compound & symmetry & case & functional & ionization potential (IP) [eV] \\
\hline
AuAsO4 & C2/c, monoclinic & (11-1) facet & r2SCAN meta-GGA & 7.9 \\
β-SiB3 & - & (110) facet & r2SCAN meta-GGA & 5.0 \\
TiO(SO4)·H2O & P2_12_12_1, orthorhombic & (101) facet & r2SCAN+rVV10 & 7.9 \\
SrCaTi2O6 & Cmcm, orthorhombic & (101) facet & r2SCAN meta-GGA & 6.6 \\
BiMo2O7(O3) & P21/m & (10-1) surface & r2SCAN+rVV10 & 6.9 \\
SrW2O6 & C2/m, monoclinic & (11-1) facet & r2SCAN meta-GGA & 5.0 \\
RbAlP & C2/m, monoclinic & (001) facet & r2SCAN meta-GGA & 1.1 \\
CuP2 & P21/c & (100) surface & r2SCAN meta-GGA & 4.2 \\